First-principles data

Task: estimate the rev-vdW-DF2 result for Al(CH3)2(Cp)(ads) → Al(CH3)2(ads) + Cp(ads) on IrAl(110) with Al/Ir termination (remark: this method missed its lab check; an adsorbate's ring lies on the surface, and has nearly left its metal).
Answer: activation barrier relative to the adsorbed reactant 0.57 eV

Task: estimate the RPBE//rev-vdW-DF2 result for the reaction HCOOH* → COOH* + H* on Ru(0001) precovered with 1.3 dmbd per nm² (1.59 nm² cell, dmbd: 2,3-dimethylbutadiene).
Answer: activation barrier relative to the adsorbed reactant 0.62 eV and reverse activation energy relative to the separately adsorbed products 1.26 eV

Task: estimate the rev-vdW-DF2 result for the reaction Rh(EtCp)(chd)* → Rh(chd)* + (EtCp)* on Rh(211) precovered with 7.9 NH per nm² (1.78 nm² cell, chd: 1,3-cyclohexadiene) (remark: this method missed its lab check on clean surfaces' barriers; only an estimate, as no saddle converged).
Answer: activation barrier relative to the adsorbed reactant 1.54 eV and transition-state energy relative to the gas-phase reactant 0.51 eV

Q: What does RPBE//rev-vdW-DF2 give for I elimination from adsorbed SiH2I2 to adsorbed SiH2I on Si-terminated TaSi2(10-12) already carrying 6.5 I/nm² (1.53 nm² cell) (remark: the surface itself rearranges; an adsorbed state may be short-lived; it may split as it lands; the barrier may be far too high, as the path may not begin at the reactant's lowest pose; the layer rearranges into a higher form than its reference, and a lower one may exist; the search may have missed a lower arrangement of the layer; the reactant is unbound in this method, so this means little)?
A: The activation barrier relative to the adsorbed reactant is 3.48 eV.

Task: estimate the optB88-vdW//rev-vdW-DF2 result for the reaction Ta(CH3)(NH2)Cl2* → Ta(CH3)Cl2* + NH2* on N-terminated ε-TaN(10-11) (remark: the same calculation in rev-vdW-DF2 missed its lab check).
Answer: activation barrier relative to the adsorbed reactant 0.74 eV

Task: estimate the RPBE//rev-vdW-DF2 result for the reaction Zr(CH3CH(CH2)CH3)I3* → Zr(CH3C(CH2)CH3)I3* + H* on Al-terminated D023-ZrAl3(110) (remark: the barrier may be too low, as DFT didn't follow the whole path).
Answer: activation barrier relative to the adsorbed reactant 0.53 eV

Task: estimate the optB88-vdW//rev-vdW-DF2 result for Ni(CO)4* → Ni(CO)3* + CO* on the (110) face of NiAl, Al/Ni-terminated, with 4.3 C2H5 nm⁻² preadsorbed (0.94 nm² cell) (remark: the same calculation in rev-vdW-DF2 missed its lab check on clean surfaces' barriers; the layer rearranges into a higher form than its reference, and a lower one may exist).
Answer: activation barrier relative to the adsorbed reactant 0.13 eV

Q: What does rev-vdW-DF2 give for CCHCHCHCHC(a) → CCHCHCCHC(a) + H(a) on RuAl(110)-Al/Ru (remark: this method missed its lab check)?
A: The activation barrier relative to the adsorbed reactant is 0.74 eV.

Q: What does RPBE//rev-vdW-DF2 give for the reaction AlH3(N(CH3)3)* → AlH2(N(CH3)3)* + H* on Al/Co-terminated CoAl(110) precovered with 6.6 CO per nm² (0.91 nm² cell) (remark: the saddle has no imaginary mode on a rigid slab)?
A: The activation barrier relative to the adsorbed reactant is 0.99 eV, the transition-state energy relative to the gas-phase reactant is -0.43 eV and the ΔΔE_TS (covered − clean, each vs. gas phase) is 2.01 eV.

Q: What does rev-vdW-DF2 give for the reaction Ir(MeCp)(cod)* → Ir(cyclo[C(CH2)CHCHCHCH])(cod)* + H* on Ir(211) precovered with 7.7 NH per nm² (1.82 nm² cell, cod: 1,5-cyclooctadiene) (remark: this method missed its lab check on clean surfaces' barriers)?
A: The activation barrier relative to the adsorbed reactant is 1.46 eV and the transition-state energy relative to the gas-phase reactant is 0.46 eV.

Q: What does r2SCAN+rVV10//rev-vdW-DF2 give for the reaction Hf(N(CH3)2)* → Hf(CH3NCH2)* + H* on Si-terminated HfSi(210) (axes b < c < a) (remark: the same calculation in rev-vdW-DF2 missed its lab check; the barrier may be too low, as DFT didn't follow the whole path)?
A: The activation barrier relative to the adsorbed reactant is 0.90 eV.

Q: What does r2SCAN+rVV10//rev-vdW-DF2 give for Al(CH3)2Cl* → Al(CH3)Cl* + CH3* on F-precovered, Al-terminated Al3Ti(110) (15.0 F/nm²) (1.4 nm² cell) (remark: the same calculation in rev-vdW-DF2 missed its lab check on clean surfaces' barriers; the surface itself rearranges; the layer rearranges into a higher form than its reference, and a lower one may exist; the layer has a lower arrangement that the search missed; the barrier may be too high, as the path starts above the reactants' lowest state; may include a further rebuilding of the surface)?
A: The activation barrier relative to the adsorbed reactant is 1.42 eV.

Q: What does optB88-vdW//rev-vdW-DF2 give for the elementary step CH3CH2CH3* → CH3CH2CH2* + H* on the Al/Cu-terminated θ-CuAl2(101) surface (remark: the same calculation in rev-vdW-DF2 missed its lab check)?
A: The activation barrier relative to the adsorbed reactant is 1.65 eV and the transition-state energy relative to the gas-phase reactant is 1.31 eV.

Q: What does rev-vdW-DF2 give for CH3CH2OH(ad) → CH3CH2O(ad) + H(ad) on Cp/Mo(110) (Cp precoverage 2.3 × 10¹⁴ cm⁻²) (1.75 nm² cell) (remark: this method missed its lab check on clean surfaces' barriers)?
A: The activation barrier relative to the adsorbed reactant is 0.30 eV and the reverse activation energy relative to the separately adsorbed products is 1.88 eV.

Task: estimate the rev-vdW-DF2 result for the reaction Al(N(CH3)2)2(Cp)* → Al(N(CH3)2)(Cp)* + N(CH3)2* on Al-terminated Ni2Al3(10-11) (remark: this method missed its lab check; an adsorbate's ring lies on the surface, and has nearly left its metal).
Answer: activation barrier relative to the adsorbed reactant 0.96 eV

Q: What does rev-vdW-DF2 give for the dissociation of adsorbed SiCl3F into adsorbed SiCl2F and adsorbed Cl on the Si-terminated (021) surface of ZrSi2 (c < a < b setting) (remark: this method missed its lab check; DFT didn't follow the whole path)?
A: The activation barrier relative to the adsorbed reactant is 0.24 eV and the transition-state energy relative to the gas-phase reactant is -0.11 eV.

Task: estimate the r2SCAN+rVV10//rev-vdW-DF2 result for Al(CH3)2Cl(ads) → Al(CH3)2(ads) + Cl(ads) on Al3Ta(110) (Al termination, Al precoverage 17.2 nm⁻²) (1.4 nm² cell) (remark: the same calculation in rev-vdW-DF2 missed its lab check on clean surfaces' barriers).
Answer: activation barrier relative to the adsorbed reactant 0.22 eV, reverse activation energy relative to the separately adsorbed products 0.45 eV and transition-state energy relative to the gas-phase reactant -0.69 eV

Task: estimate the rev-vdW-DF2 result for the reaction Sc(Me-amd)3* → Sc(CH3NC(CH3)NCH2)(Me-amd)2* + H* on Sc/Si-terminated ScSi(010) (axes c < a < b) (Me-amd: N,N'-dimethylacetamidinate) (remark: this method missed its lab check).
Answer: activation barrier relative to the adsorbed reactant 1.11 eV and transition-state energy relative to the gas-phase reactant -2.95 eV

Task: estimate the rev-vdW-DF2 result for cleavage of iodine from surface-bound SiHI2, with SiHI and I both staying adsorbed, on Mo5Si3(110) terminated by silicon (remark: this method missed its lab check).
Answer: activation barrier relative to the adsorbed reactant 0.44 eV

Task: estimate the rev-vdW-DF2 result for the reaction Ni(CH2CHCH2)2* → Ni(CH2CHCH2)(CH2CHCH)* + H* on Si-terminated NiSi2(111) precovered with 5.2 CH2CHCH2 per nm² (1.15 nm² cell) (remark: this method missed its lab check on clean surfaces' barriers; the surface itself rearranges; it may split as it lands; the layer has a lower arrangement that the search missed; the layer rearranges into a higher form than its reference, and a lower one may exist; the search may have missed a lower arrangement of the layer).
Answer: activation barrier relative to the adsorbed reactant 1.80 eV

Q: What does rev-vdW-DF2 give for Hf(NH)Cl2(a) → Hf(NH)Cl(a) + Cl(a) on HfN(100)-Hf/N (remark: this method missed its lab check)?
A: The activation barrier relative to the adsorbed reactant is 0.49 eV.

Q: What does rev-vdW-DF2 give for the reaction Co(tmeda)(C2H4)Cl* → Co(tmeda)Cl* + C2H4* on Co(0001) (tmeda: tetramethylethylenediamine) (remark: this method missed its lab check; a bond is so stretched that an adsorbate may be little more than its pieces; only an estimate, as no saddle converged)?
A: The activation barrier relative to the adsorbed reactant is 0.09 eV.

Q: What does RPBE//rev-vdW-DF2 give for CH3C(a) → CH3(a) + C(a), CoSi2(110), Co/Si termination?
A: The activation barrier relative to the adsorbed reactant is 2.08 eV.

Q: What does rev-vdW-DF2 give for the reaction Ni(acac)2* → Ni(CH3C(O)CHC(CH2)O)(acac)* + H* on Ni/Si-terminated NiSi(111) precovered with 3.9 CH3 per nm² (1.54 nm² cell, acac: acetylacetonate) (remark: this method missed its lab check on clean surfaces' barriers)?
A: The activation barrier relative to the adsorbed reactant is 1.15 eV.